Computed values

With r2SCAN, we obtain for (N2H5)(H2PO4) (#19) a r²SCAN bandgap excluding SOC of 6.25 eV.

Calculations on SrLaAuS3 (#63) with r2SCAN yield a r²SCAN bandgap excluding SOC of 1.97 eV.

With r2SCAN, we obtain for antifluorite sodium selenide a r²SCAN bandgap excluding SOC of 2.71 eV.

Calculations on BaLaMgNbO6 (#216) with r2SCAN yield a r²SCAN bandgap excluding SOC of 3.51 eV.

Calculations on NaAcTe2 (#166) with r2SCAN yield a r²SCAN bandgap excluding SOC of 1.98 eV.

With r2SCAN, we obtain for RbAgCeCl6 (#163) a r²SCAN bandgap excluding SOC of 0.78 eV.

Calculations on C23H28N2O5 (C2) with r2SCAN yield a r²SCAN bandgap excluding SOC of 3.98 eV.

With r2SCAN, we obtain for Cs2HgTl2Te2 (#12) a r²SCAN bandgap excluding SOC of 0.75 eV.